Simulation summary

## ThHfO4 (thorium hafnium oxide) [C2/c, #15]
r2SCAN meta-GGA results
density: 9.68 g/cm³
energy above competing phases: 52 meV/atom
cohesive energy: 7.89 eV/atom

## Cu6GaGe (copper gallium germanide) [Pmm2, #25]
r2SCAN meta-GGA results
density: 8.87 g/cm³
energy above competing phases: 12 meV/atom
cohesive energy: 3.80 eV/atom
states at Fermi level: 0.29 per eV per atom

## intermetallic Cs2Ba [P63/mmc, #194]
r2SCAN+rVV10 results
density: 2.53 g/cm³
energy above competing phases: 78 meV/atom
cohesive energy: 1.18 eV/atom
states at Fermi level: 0.79 per eV per atom

## NaZr2N3 (sodium zirconium nitride) [C2/m, #12]
r2SCAN meta-GGA results
density: 5.53 g/cm³
energy above competing phases: 44 meV/atom
cohesive energy: 6.02 eV/atom

## intermetallic ScCoGa [Pnma, #62]
DFT (PBEsol) results
density: 6.34 g/cm³
energy above competing phases: 0 meV/atom
states at Fermi level: 0.81 per eV per atom

## MoSc2C2Cl [P63/mmc, #194]
r2SCAN meta-GGA results
density: 5.02 g/cm³
energy above competing phases: 87 meV/atom
cohesive energy: 6.02 eV/atom
states at Fermi level: 0.30 per eV per atom

## BaAg2TiS4 (barium silver titanium sulfide) [I222, #23]
r2SCAN+rVV10 results
density: 4.65 g/cm³
energy above competing phases: 18 meV/atom
cohesive energy: 4.48 eV/atom

## ScCa15TlSi7O32 [Pm, #6]
PBE0 results
density: 3.34 g/cm³